ordered Mo$_{0.5}$W$_{0.5}$Ge$_{2}$ [F222, #22]
functional: LAK
density of states within about 0.2 eV of the Fermi energy: 0.365 states/eV per atom

In$_{2}$Ti$_{6}$N [P$\bar{3}$m1, #164]
functional: DFT-LDA
density of states within about 0.2 eV of the Fermi energy: 1.265 states/eV per atom

CoAg$_{6}$ [R$\bar{3}$, #148]
functional: GGA-PBEsol
remark: doubtful: two programs disagree under PBEsol
density of states within about 0.2 eV of the Fermi energy: 0.646 states/eV per atom

BiIn$_{5}$Ag$_{2}$Ni$_{2}$ [P3m1, #156]
functional: r2SCAN+rVV10
density of states within about 0.2 eV of the Fermi energy: 0.453 states/eV per atom

Co$_{3}$NiNb$_{2}$ [R$\bar{3}$m, #166]
functional: WC
density of states within about 0.2 eV of the Fermi energy: 1.481 states/eV per atom

Sn$_{2}$Ga$_{3}$ [R$\bar{3}$m, #166]
functional: r²SCAN
density of states within about 0.2 eV of the Fermi energy: 0.418 states/eV per atom

In$_{2}$GeS$_{4}$ [I$\bar{4}$m2, #119]
functional: GGA-PBEsol
density of states within about 0.2 eV of the Fermi energy: 0.170 states/eV per atom

Fe4Ag3Pt2 [Imm2], on the lattice of Fe4Ni3Pt2
functional: r²SCAN
density of states within about 0.2 eV of the Fermi energy: 0.526 states/eV per atom
spin polarization near the Fermi level: -51.72 %
maximum atom-resolved spin moment: 2.944 μB

Ag$_{2}$O [R$\bar{3}$m, #166], +3.6% biaxial strain parallel to (0001)
functional: r2SCAN+rVV10
density of states within about 0.2 eV of the Fermi energy: 0.599 states/eV per atom

In2NBi [P4/nmm]
functional: PBEsol+SOC
density of states within about 0.2 eV of the Fermi energy: 0.451 states/eV per atom

Zn$_{3}$BaSi [P4/nmm, #129]
functional: r2SCAN+rVV10
density of states within about 0.2 eV of the Fermi energy: 0.396 states/eV per atom

Ni$_{2}$Mg$_{2}$Si$_{3}$ [C2/m, #12], +1% strain applied along the [100] axis
functional: GGA-PBEsol
density of states within about 0.2 eV of the Fermi energy: 0.299 states/eV per atom
strain energy: 0.716 meV per atom
uniaxial stress σ (positive in tension): 1.737 GPa

Mo$_{4}$C$_{3}$ [R$\bar{3}$m, #166]
functional: GGA-PBEsol
density of states within about 0.2 eV of the Fermi energy: 0.499 states/eV per atom
G$_{Hill}$: 130.7 GPa
aggregate Young's modulus Y (VRH): 340.3 GPa
elastic modulus C$_{11}$: 487.8 GPa
elastic modulus C$_{12}$: 169.7 GPa
elastic modulus C$_{13}$: 196.6 GPa

Mn$_{4}$Sc$_{2}$SiGeC$_{2}$ [Amm2, #38], sheared by +4.5% between the [100] and [001] axes
functional: r²SCAN
density of states within about 0.2 eV of the Fermi energy: 0.413 states/eV per atom
spin polarization near the Fermi level: -13.15 %
maximum atom-resolved spin moment: 1.904 μB
strain energy: 6.128 meV per atom
stress in shear: 3.325 GPa

WSbBi [I4/mmm], -0.8% uniaxial strain along [001]
functional: vdW-DF-C09
density of states within about 0.2 eV of the Fermi energy: 0.469 states/eV per atom

CuIrMoW [Pmm2, #25]
functional: DFT-LDA
density of states within about 0.2 eV of the Fermi energy: 0.686 states/eV per atom
average v$_{F}$: 4.055 10⁵ m/s